When monoclinic silver hafnium fluoride (Ag3HfF7) (space group Cm) is calculated with SevenNet-0 (machine-learned potential) (remark: without LO-TO splitting), the top optical phonon is 517 cm-1.